First-principles data

RPBE//r2SCAN+rVV10 run on otherwise H-terminated 4H-SiC(0001) with bilayer steps, reaction GeH4(g) → GeH3* + H* (dissociative adsorption; GeH3 goes to the C atom and H to the Si atom) at an atom of a step's edge and a top atom bonded to it (bare C and bare Si), 2.62 nm² supercell (remark: r2SCAN+rVV10 missed its lab check on barriers) finished: energy barrier measured from the adsorbed state = 0.39 eV, transition state energy with respect to the isolated reactants = 0.36 eV, reverse reaction barrier = 1.96 eV